Simulation summary

A (10-12) slab of titanium silicon carbide [P6₃/mmc] was studied in r²SCAN, where its surface energy equals 2.4 J/m². A (110) slab of LiSi₂N₃ [Cc] was studied in r²SCAN (remark: may be polar), where its surface energy equals 2.2 J/m². Within r2SCAN+U, a (001) slab of manganese ferrite [P4₁22] (remark: may be polar) is found to have a surface energy of 1.2 J/m². Within r²SCAN, a (114) slab of Mn₂Nb₅O₄ [I4/mmm] (NSP calculation) is found to have a surface energy of 2.3 J/m².